Simulation summary

| Crystal | Symmetry | System | Functional | Remark | Result | observed |
|---|---|---|---|---|---|---|
| triclinic KSO4 | P-1 | neutral K vacancy (VK), 24-site supercell | GGA-PBEsol | - | computed largest spacing between adjacent energy levels near the Fermi level 3.844 eV; computed gap between the highest occupied and lowest unoccupied levels 0.095 eV | - |
| triclinic Tl2GeSe3 | P-1 | substitutional S on the Se site (SSe) (site 2 of 3), 1 in every 18 substituted | DD-RSH-CAM | - | computed largest spacing between adjacent energy levels near the Fermi level 1.871 eV; computed gap between the highest occupied and lowest unoccupied levels 1.871 eV | undoped Tl2GeSe3 (triclinic, P-1): band gap 1.7 eV |
| monoclinic HfZr3S6Se2 | P2/m | substitutional Lu on the Zr site (LuZr) (site 3 of 3), 1 in every 6 substituted | HSE06+D3(BJ) | doubtful | computed largest spacing between adjacent energy levels near the Fermi level 1.307 eV | - |
| rhombohedral Ca2RuAgO6 | R3 | substitutional K on the Ca site (KCa) (site 1 of 2), 1 in every 14 substituted | HISS | - | computed largest spacing between adjacent energy levels near the Fermi level 1.285 eV; net magnetic moment of the simulation cell (spin only) 6 μB; highest spin moment of any atom 1.828 μB | - |